Task: estimate the strained cells' stresses (r2SCAN) result for BaMgCdAs<sub>2</sub> in P3m1, no. 156 (temperature: 300, bands: hse06, carriers: electrons, doping: 19).
Answer: longitudinal modulus C<sub>L</sub> as entered in AMSET 96 GPa

Q: What does r2SCAN with independent particles and rev-vdW-DF2's gap, where absorption reaches 1 per μm give for γ-indium monoselenide in R3m, no. 160?
A: The optical absorption edge taken at α = 1 μm⁻¹ is 0.80 eV.

Q: What does HSE06 give for Cs2SeF6 in Fm-3m?
A: The computed E<sub>g</sub>^dir is 5.81 eV.

Task: estimate the LDA result for calcium indium sulfide (CaIn<sub>2</sub>S<sub>4</sub>) in P-3m1, no. 164.
Answer: density 3.88 g/cc
In the lab, CaIn2S4 (spinel, Fd-3m) shows a density of 4.1 g/cm³.

Q: What does AMSET (r2SCAN's bands fitted to HSE06's, with spin-orbit coupling) give for ZnBe<sub>4</sub>S<sub>5</sub> in Imm2, no. 44 (temperature: 300, bands: hse06, carriers: holes, doping: 19)?
A: The AMSET-predicted Seebeck coefficient α at n<sub>h</sub> = 10¹⁹ cm⁻³ and T = 300 K is 307 μV/K, the maximum p-type power factor at 300 K from AMSET is 11.0 μW/(cm K²) and the peak p-type ZT at 300 K with an assumed lattice thermal conductivity is 0.28.

Q: What does HSE06 give for silver telluride (Ag<sub>2</sub>Te) in Cmcm, no. 63 (spin-unpolarized)?
A: The formation enthalpy is -0.1 eV per atom.
Measurements on Ag2Te (P21/c) find a formation enthalpy of -37.2 kJ/mol (298 K).

Q: What does r2SCAN give for HfNiSb in F-43m, no. 216?
A: The average volume per atom is 19 A^3/atom.

Task: estimate the r2SCAN+rVV10 result for Ti<sub>2</sub>Mo<sub>3</sub>Si<sub>3</sub> in Cmcm, no. 63.
Answer: signed spin polarisation of the current (majority +, minority −) 0.0 %, Fermi velocity v<sub>F</sub> 2.88 10⁵ m/s, minimum directional plasma frequency 2.56 eV, ρ × λ 14.9 10⁻¹⁶ Ω m², ρλ along the best axis 9.3 10⁻¹⁶ Ω m² and highest ρλ among the transport axes 22.3 10⁻¹⁶ Ω m²